Computed values

| compound | case | method | remark | quadrupole coupling C_Q of ¹⁷O [MHz] |
|---|---|---|---|---|
| InGaZnO4 (amorphous, low density, 5.53 g/cm³) | O atom (bonded to 2 In, 1 Ga and 1 Zn; 3.95 Å from the defect) at an O vacancy (charge 0; the missing O was bonded to 1 In, 1 Ga and 1 Zn; nearest metals Ga at 1.6 Å, In at 1.8 Å, Zn at 1.9 Å, Zn at 3.1 Å and Zn at 3.1 Å) | LAK on r²SCAN geometries | such values missed their lab check; a learned potential made the glass; includes a lasting rearrangement of the glass | -2.50 |